the RPA on the bulk modulus (on r2SCAN's orbitals) gives Sc2InAl intermetallic in P4/mmm, No. 123 a bulk modulus in the random-phase approximation of 77.9 GPa.
r2SCAN+rVV10 predicts that rubidium potassium cobalt oxide (Rb2K4Co2O5) in P42/mnm, No. 136 has a computed band gap of 1.4 eV.
diffusion Monte Carlo on cohesion (with LDA's fixed nodes, against r2SCAN+rVV10) gives paraelectric antimony sulphoiodide a change in cohesive energy on going from DFT to diffusion QMC of -0.19 eV atom⁻¹.
r²SCAN predicts that the (101) surface plane of strontium calcium hafnium oxide (SrCa3Hf4O12) in Pm, No. 6 has a surface formation energy of 1.4 J/m^2.
derived from diffusion Monte Carlo on cohesion (with LDA's fixed nodes) and from the RPA on formation and cohesion (on r2SCAN's orbitals) predicts that AlVO4-type aluminum orthophosphate has a RPA underestimation of the cohesive energy of 0.33 eV atom⁻¹.
r²SCAN gives TiCu4Al intermetallic in Cmmm, No. 65 a bulk modulus B of 155 GPa.
r²SCAN predicts that hafnium titanium nitride (HfTi5N5) in Cm, No. 8 has a net magnetization of 0.0 μB/atom.
r²SCAN predicts that Ag2AlBSe4 in I-4, No. 82 has an elastic shear modulus of 18 GPa and a Young's modulus of 49 GPa.
derived from the RPA on the spins' coupling (on r2SCAN+U's orbitals) gives thallium molybdenum fluoride (Tl2MoF5) in C2/c, No. 15 an energy gain of the best antiparallel spin arrangement over parallel alignment in the random phase approximation of 7.7 meV per magnetic atom.
r2SCAN+rVV10 gives potassium cadmium arsenide (KCdAs) in P4/nmm, No. 129 a relative energy of the half-Heusler phase of 255 meV/atom.
r2SCAN+DMFT at 600 K with a fixed double counting gives zirconium manganese silicide (ZrMnSi2) in Pbam, No. 55 a magnetic-ion PDOS normalized to the total DOS at the poorer DMFT gap edge (0 when the gap is absent or determined by a wide band) of 0.00 %.
r²SCAN gives MnFeIn2 intermetallic in P4/mmm, No. 123 a bulk modulus B of 86 GPa.